{"compound": "ScMnPd₆", "space_group": "#123", "system": "Ti_Mn, on 1 of 4 sublattice sites", "method": "SevenNet-l3i5 (machine-learned potential)", "ΔE_sub [eV]": -1.68}
{"compound": "IrPdCoNiSi₂", "space_group": "#25", "method": "OFR2", "volume per atom [Å³ per atom]": 12.3}
{"compound": "MgSn3Zn2O6", "space_group": "Cm", "system": "neutral Zn vacancy (site 2 of 2), 24-atom cell, from the pure elements", "method": "rVV10", "defect formation energy [eV]": 3.77}
{"compound": "FeGa₄In", "space_group": "#140", "method": "vdW-DF2", "E_form [eV per atom]": 0.12}
{"compound": "La₅TaNbO₁₂", "space_group": "#5", "method": "MACE-MPA-0 (machine-learned potential)", "volume per atom [Å³ per atom]": 15.8}
{"compound": "L12 NbRh₃", "system": "Ta_Rh, dopant: Ta, 8.33%", "method": "r²SCAN", "D(E) averaged from about 0.4 eV below to about 0.4 eV above EF [states/eV per atom]": 0.632}
{"compound": "Fe₅Pt₄Pd", "space_group": "#10", "method": "EAM (force field)", "lowest zone-center optical phonon frequency (negative if imaginary) [cm-1]": 45.34}
{"compound": "spinel Ni₂GeO₄", "system": "Cu_Ge, on 1 of 8 sublattice sites", "method": "r²SCAN", "remark": "doubtful", "unit-cell parameter a [Å]": 8.211, "⟨dNN⟩ (dopant site, 4-fold coordination) [Å]": 1.901, "relative change in mean atomic volume [%]": -0.398}
{"compound": "L10 NiFe", "space_group": "P4/mmm", "system": "Re substituting for Ni, 25% Re", "method": "WC", "remark": "doubtful", "D(E) averaged from about 0.4 eV below to about 0.4 eV above EF [states/eV per atom]": 1.012, "spin polarization near EF [%]": -14.78, "total magnetization of the cell [μ_B]": 8.964, "maximum local spin moment [μ_B]": 2.069}
{"compound": "Ti₅Zn₄Al(110) slab", "space_group": "#123", "system": "thickness t = 7.9 Å", "method": "GGA-PBEsol", "WF [eV]": 3.98}
{"compound": "SrMnSi", "space_group": "#129", "method": "PBEsol+SOC", "D(E) averaged from about 0.2 eV below to about 0.2 eV above EF [states/eV per atom]": 0.692, "maximum local spin moment [μ_B]": 2.094, "max. abs. orbital moment on a single atom [μ_B]": 0.029}
{"compound": "AuAg₂InSn", "space_group": "#42", "method": "r²SCAN", "D(E) averaged from about 0.4 eV below to about 0.4 eV above EF [states/eV per atom]": 0.352}
{"compound": "MnAu₃", "system": "thin (100)-oriented layer, thickness: approx. 8 Å", "method": "WC", "net magnetic moment μ [μB/atom]": 1.08}
{"compound": "LiN₃(112̄0) slab", "space_group": "#166", "system": "thickness t = 4.9 Å", "method": "sX-LDA", "conduction band minimum below the vacuum level [eV]": 2.09}
{"compound": "Sc₂Zr₃Zn₂", "space_group": "#160", "method": "BEEF-vdW", "theoretical energy gap [eV]": 0.00}
{"compound": "Nb₃V₄Sn₂(112̄0) slab", "space_group": "#164", "system": "thickness t = 6.7 Å", "method": "LDA", "remark": "doubtful: it includes the strain energy of another functional's geometry", "E_surf [J m-2]": 2.37}
{"compound": "ordered In₀.₈Ga₀.₂P₀.₈Sb₀.₂(010) slab", "space_group": "#44", "system": "thickness t = 8.4 Å", "method": "GGA-PBEsol", "mean nearest-neighbor separation [Å]": 2.505, "height difference between the highest and lowest nuclei in the film [Å]": 7.188, "closest atom–atom distance [Å]": 2.338}
{"compound": "TiCoGe₂", "space_group": "#129", "system": "v_Ti×, 32-atom supercell", "method": "GGA-PBEsol", "D(E) averaged from about 0.4 eV below to about 0.4 eV above EF [states/eV per atom]": 0.610}
{"compound": "SnSi₁₃", "space_group": "#44", "system": "B_Si (site 1 of 7), on 1 of 26 sublattice sites", "method": "r²SCAN", "unit-cell parameter a [Å]": 3.834, "b-axis length [Å]": 27.15, "c-axis lattice parameter [Å]": 5.475, "⟨dNN⟩ (dopant site, 4-fold coordination) [Å]": 2.086, "relative change in mean atomic volume [%]": -3.227}
{"compound": "CsH6AsC2Se2", "space_group": "C2/c", "system": "Si substituting for As, 1 in 4", "method": "r²SCAN", "total magnetization of the cell [μ_B]": 1, "maximum local spin moment [μ_B]": 0.273}
{"compound": "Pt₂Ge", "space_group": "#139", "system": "Al_Ge, on 1 of 8 sublattice sites", "method": "LDA", "D(E) averaged from about 0.4 eV below to about 0.4 eV above EF [states/eV per atom]": 0.291}
{"compound": "Pb₇S₃Se₄", "space_group": "#12", "system": "Se_S× (site 2 of 2), 42-atom supercell, elemental reference states", "method": "GGA-PBEsol", "defect formation energy [eV]": 0.06}
{"compound": "Hf₂ZnIn(110) slab", "space_group": "#123", "system": "thickness t = 8.5 Å", "method": "r2SCAN+SOC", "remark": "doubtful: it includes the strain energy of another functional's geometry", "E_surf [J m-2]": 1.58}
{"compound": "Ti₂Mo₂Rh", "space_group": "#139", "method": "r²SCAN", "unit-cell parameter a [Å]": 3.116, "c-axis lattice parameter [Å]": 15.73}
{"compound": "Sc4BiS2", "space_group": "P21/m", "system": "neutral Sc vacancy (4-fold site), 28-atom cell, from the pure elements", "method": "HSE", "remark": "doubtful: it includes the strain energy of another functional's geometry", "defect formation energy [eV]": 1.34}
{"compound": "ScPd₂Pb", "space_group": "#225", "method": "GGA-PBEsol", "volume per atom [Å³ per atom]": 17.9}
{"compound": "BaYCuSe₃", "space_group": "#63", "system": "Ca_Ba, on 1 of 6 sublattice sites", "method": "GAM", "theoretical widest band gap in the vicinity of the Fermi level [eV]": 1.113, "theoretical HOMO-LUMO energy gap ΔEHL [eV]": 1.113}
{"compound": "ordered Ta₀.₅Nb₀.₅P", "space_group": "#7", "method": "r²SCAN", "E_form [eV per atom]": -1.06}
{"compound": "ordered Hf₃.₅Zr₀.₅C₂SO", "space_group": "#6", "method": "vdW-DF2", "remark": "doubtful: it includes the strain energy of another functional's geometry", "E_form [eV per atom]": -1.59}
{"compound": "Cu₂CdSnSe₂Te₂", "space_group": "#42", "system": "Ag_Cu, on 1 of 8 sublattice sites", "method": "rev-vdW-DF2", "remark": "doubtful: it includes the strain energy of another functional's geometry", "ΔE_sub [eV]": 0.17}
{"compound": "Ni3Cu2", "space_group": "R-3m", "system": "(10-11) surface, 4.3 Å film", "method": "GGA-PBEsol", "net magnetic moment μ [μB/atom]": 0.40}
{"compound": "RaMg₂S₃", "space_group": "#71", "system": "Bi_S (6-fold site), on 1 of 27 sublattice sites", "method": "r²SCAN", "total magnetization of the cell [μ_B]": 1, "maximum local spin moment [μ_B]": 0.328}